* Cs3HI2 (P4/mmm): HSE06@PBE calculated bandgap energy 3.92 eV
* hexagonal NiCo2Ir (P-6m2, No. 187): PBE electronic density of states near the Fermi level (within about 0.2 eV) 1.156 states/eV per atom, avg. Fermi velocity vF 2.875 10⁵ m/s, spin polarization P close to the Fermi level -31.35 %, largest atomic spin magnetic moment 1.737 μ_B
* calcite-type InBO3, -0.5% biaxial strain in the (0001) plane: PBEsol E_strain 0.601 meV/atom, average in-plane stress (tensile positive) -1.604 GPa
* ZnGeN2 (P3m1), on the lattice of ZnSiN2: PBEsol nearest-neighbor distance averaged over all atoms 1.833 Å